Computed values

ωB97X-D3(BJ) gives gaseous AlCl2(NEtMe) (name: dichloro(ethylmethylamido)aluminium) a net Hirshfeld charge on the Al atom of 0.55 e, a Hirshfeld charge per Cl atom of -0.20 e and a Hirshfeld charge of the ethylmethylamido group of -0.14 e. ωB97X-D3(BJ) predicts that gaseous AlF2(NH2)⁻ (doublet, anion of: amidodifluoroaluminium) has a net Hirshfeld charge on the Al atom of 0.12 e, a Hirshfeld charge per F atom of -0.39 e, a Hirshfeld partial charge on the amido ligand of -0.34 e, a Hirshfeld Nα − Nβ for the Al atom of 0.81, a per-atom F Hirshfeld spin population of 0.04 and a Hirshfeld ρ_spin(NH2) of 0.10. ωB97X-D3(BJ) predicts that gaseous AlH3(PMe3) (name: trihydrido(trimethylphosphine)aluminium) has a net Hirshfeld charge on the Al atom of 0.19 e, a Hirshfeld charge per terminal H on the central Al atom of -0.19 e and a Hirshfeld charge on the trimethylphosphine ligand of 0.38 e. ωB97X-D3(BJ) predicts that gaseous Al(O)H⁺ (doublet, cation of: hydridooxoaluminium) has a net Hirshfeld charge on the Al atom of 1.16 e, a net Hirshfeld charge on the O atom of -0.15 e, a net Hirshfeld charge on the H atom of -0.01 e, a Hirshfeld Nα − Nβ for the Al atom of 0.08, a Hirshfeld Nα − Nβ for the O atom of 0.93 and a Hirshfeld Nα − Nβ for the H atom of -0.01. ωB97X-D3(BJ) gives gaseous AlMe2Ph⁺ (doublet, cation of: dimethyl(phenyl)aluminium) a net Hirshfeld charge on the Al atom of 0.67 e, a Hirshfeld charge per methyl ligand of -0.10 e, a Hirshfeld charge on the phenyl ligand of 0.53 e, a Hirshfeld Nα − Nβ for the Al atom of 0.07, an unpaired spin population on each methyl ligand from Hirshfeld analysis of 0.02 and a Hirshfeld spin population on the phenyl ligand of 0.90. ωB97X-D3(BJ) predicts that gaseous AlO2⁺ (singlet, rearranged, cation of: aluminium dioxide) (remark: a ground state's spin is unsure) has a net Hirshfeld charge on the Al atom of 1.05 e and a Hirshfeld charge per O atom of -0.02 e. ωB97X-D3(BJ) gives gaseous AlMeI2⁻ (doublet, anion of: diiodo(methyl)aluminium) a net Hirshfeld charge on the Al atom of 0.07 e, a sum of Hirshfeld atomic charges over the CH3 ligand of -0.31 e, a Hirshfeld charge per I atom of -0.38 e, a Hirshfeld Nα − Nβ for the Al atom of 0.71, a Hirshfeld-partitioned spin population of the methyl fragment of 0.10 and a per-atom I Hirshfeld spin population of 0.10. ωB97X-D3(BJ) gives gaseous AlH2(PH3)⁺ (singlet, cation of: dihydrido(phosphine)aluminium) a net Hirshfeld charge on the Al atom of 0.68 e, a Hirshfeld charge per terminal H on the central Al atom of -0.10 e and a sum of Hirshfeld atomic charges over the phosphine ligand of 0.52 e. ωB97X-D3(BJ) gives gaseous AlMe(NEtMe)⁻ (singlet, anion of: (ethylmethylamido)(methyl)aluminium) a net Hirshfeld charge on the Al atom of -0.18 e, a sum of Hirshfeld atomic charges over the CH3 ligand of -0.38 e and a Hirshfeld charge of the ethylmethylamido group of -0.44 e. ωB97X-D3(BJ) gives gaseous AlF3(CO)⁻ (doublet, anion of: carbonyltrifluoroaluminium) a net Hirshfeld charge on the Al atom of 0.51 e, a Hirshfeld charge per F atom of -0.37 e, a Hirshfeld charge of the carbonyl ligand of -0.40 e, a Hirshfeld Nα − Nβ for the Al atom of 0.13, a per-atom F Hirshfeld spin population of 0.00 and an unpaired spin population on the carbon monoxide ligand from Hirshfeld analysis of 0.84. ωB97X-D3(BJ) predicts that gaseous AlCl2(NH3)⁺ (singlet, cation of: amminedichloroaluminium) has a net Hirshfeld charge on the Al atom of 0.70 e, a Hirshfeld charge per Cl atom of -0.09 e and a Hirshfeld charge of the ammine ligand of 0.47 e. ωB97X-D3(BJ) gives gaseous AlOF2⁺ (triplet, cation of: difluorooxoaluminium) a net Hirshfeld charge on the Al atom of 1.09 e, a net Hirshfeld charge on the O atom of 0.34 e, a Hirshfeld charge per F atom of -0.22 e, a Hirshfeld Nα − Nβ for the Al atom of 0.05, a Hirshfeld Nα − Nβ for the O atom of 1.93 and a per-atom F Hirshfeld spin population of 0.01.